- Al2 Ca3 Si2(100) slab (Immm, orthorhombic), 10.2 Å thick film: DFT (r2SCAN) density of states within about 0.2 eV of the Fermi level 0.719 states/eV per atom
- Ag4 Al5 (C2/m, monoclinic), neutral vacant Ag site (next to 4 Ag and 8 Al), 27-atom simulation cell, Ag-rich chemical potentials: DFT (LDA) (remark: doubtful: it includes the strain energy of another functional's geometry) formation energy 1.01 eV
- magnesium orthosilicate (Cmc21, orthorhombic), substitutional Y impurity at the Mg site (4-fold site), 1 out of 12: TASK calculated widest gap near the Fermi level 6.760 eV, calculated gap between filled and empty levels 0.000 eV; vs lab value: undoped Mg2SiO4 (forsterite, Pnma): optical gap = 7.5 eV (single crystal, onset of absorption, possibly excitonic, band gap may be higher, optical transmission)
- Au1 Mn2 Zr3(110) slab (P4/mmm, tetragonal), 4.5 Å thick film: SevenNet-l3i5 (machine-learned potential) surface energy 1.33 J/m2
- TiTaW2Co12 (Amm2), Zr substituting for W (site 1 of 2), 1 in 4: SOGGA11 (remark: doubtful: it includes the strain energy of another functional's geometry) substitution energy -0.56 eV
- O3 Pt1 Sr1 (Cmcm, orthorhombic), neutral vacant Pt site, 30-atom host supercell, chemical potentials taken from the elemental phases: DFT (r2SCAN) (remark: doubtful) formation energy 4.42 eV
- Au1 Ni1 Sn4 (P4/mmm, tetragonal): MACE-MPA-0 (machine-learned potential) bulk modulus 75 GPa
- CsRb3Mg4P4 (I4mm): TPSS mean electron effective mass 0.20 m_e
- ordered AlP0.875As0.125 (Amm2, orthorhombic), substitutional Hg impurity at the Al site (site 6 of 6), 1 out of 16: DFT-PBEsol (remark: doubtful) net spin moment of the cell 0.084 μB, largest spin moment on one atom 0.019 μB
- Al3 Fe1 La3 Si2(10-10) slab (P-62m, hexagonal), 6.1 Å thick film: PBEsol+DMFT largest lasting moment of a d shell in the paramagnet 1.797 μB, largest instantaneous moment of a d shell 2.310 μB, mass enhancement of the quasiparticles 2.867
- Au1 Ba6 Ni1 (P-31c, trigonal): hybrid DFT (HSE06) (remark: doubtful: it includes the strain energy of another functional's geometry) formation energy -0.20 eV/atom
- RbKZnGe (Amm2), neutral K interstitial, 32-atom cell: AM05 (remark: doubtful) net spin moment of the cell 0.166 μB, largest spin moment on one atom 0.030 μB
- Fe2Co2PtNi (P-3m1), (10-10) surface, 14.0 Å film: DFT (LDA) (remark: doubtful: it includes the strain energy of another functional's geometry) surface energy 2.86 J/m2
- hexagonal BaTiO3 (P63/mmc), S substituting for O (site 1 of 2), 1 in 18: SevenNet-l3i5 (machine-learned potential) substitution energy 3.28 eV
- Co1 Rh1 Ti4 (P4/mmm, tetragonal): DFT-PBEsol bulk modulus 168 GPa
- Ag1 Ba1 F6(010) slab (C2/m, monoclinic), 7.7 Å thick film: r2SCAN+D3(BJ) density of states within about 0.2 eV of the Fermi level 0.367 states/eV per atom
- Mg1 Pb1 S2 (C2/m, monoclinic): DFT-PBEsol (remark: without LO-TO splitting) highest zone-center phonon frequency 268 cm-1
- Ag4 La1 Zn1 (F-43m, cubic), substitutional Au impurity at the Ag site, 1 out of 16: BEEF-vdW density of states within about 0.4 eV of the Fermi level 0.474 states/eV per atom
- Ga1 Mg3 (P-6m2, hexagonal): DFT (r2SCAN) (remark: doubtful) mean Fermi velocity 9.740 10⁵ m/s
- Al1 Cu4, (110) surface slab, approximately 12 Å thick, {210} in cubic notation, with nickel replacing the outermost copper: optPBE-vdW calculated band gap 0.00 eV
- Mo3S3SeTe2 (Cm), sheet, 1 layer: PET-MAD-S 1.6+D3(BJ) (machine-learned potential) formation energy -0.66 eV/atom
- ordered NbPdSi0.5Ge0.5 (Pmn21, orthorhombic): PET-OMat-S (machine-learned potential) shear modulus (Hill average) 75.76 GPa, Young's modulus (Hill average) 199.7 GPa, highest zone-centre vibration of the computed cell 350.0 cm⁻¹, energy of mixing from NbPdSi and NbPdGe in the Pnma structure 1.603 meV/atom, Poisson's ratio (Hill average) 0.318, longitudinal speed of sound in a polycrystal 5.683 km/s
- Co6 Fe1 Ni2, (001) surface slab, approximately 10 Å thick, indexed in the unit cell of the ordered structure: DFT (LDA) net magnetic moment 1.49 μB/atom
- S1 Se1 W1 (Pmma, orthorhombic), two-dimensional structure, 1L nanosheet: TASK electron affinity 3.56 eV
- Sb2 Se1 (P-3m1, trigonal): r2SCAN+D3(BJ) lattice constant a 4.173 Å, lattice constant c 17.21 Å
- In2Se5 (I4/m): DFT (r2SCAN) calculated smallest direct gap 1.797 eV
- Al3 Pd1 Ta2(10-10) slab (P63/mmc, hexagonal), 4.5 Å thick film: HISS density of states within about 0.2 eV of the Fermi level 0.600 states/eV per atom
- Cu1 Sr2, (110) surface slab, slab thickness of about 8 Å: DFT (LDA) density of states within about 0.2 eV of the Fermi level 1.065 states/eV per atom
- Ca4 Ga1 P1 (P4/mmm, tetragonal), substitutional Al impurity at the Ga site, x_Al = 25%: WC density of states within about 0.4 eV of the Fermi level 0.493 states/eV per atom
- Mo1 Rh1(110) slab (P4/mmm, tetragonal), 7.7 Å thick film: hybrid DFT (HSE06) work function 4.47 eV
- Ba5 P2 Sb1 (Fmmm, orthorhombic), neutral vacant P site, 32-atom host supercell, chemical potentials taken from the elemental phases: hybrid DFT (HSE06) (remark: doubtful: it includes the strain energy of another functional's geometry) formation energy 3.45 eV
- K1 Rb1 Se5(010) slab (Cm, monoclinic), 16.8 Å thick film: hybrid DFT (HSE06) (remark: doubtful: the cells may differ in a second way, such as a distortion that only some of them made, so their differences needn't come from the stated change) electron affinity 3.01 eV